First-principles data

triclinic ordered GaSe0.75S1.25 (space group P1, triclinic), under biaxial strain of +1.2% in the (001) plane / HSE06 hybrid DFT / calculated smallest direct gap 1.943 eV
orthorhombic ordered Mg0.4Cd0.4Hg0.2Te (space group Imm2, orthorhombic), under biaxial strain of -0.8% in the (100) plane / DFT (PBEsol) / calculated band gap 0.96 eV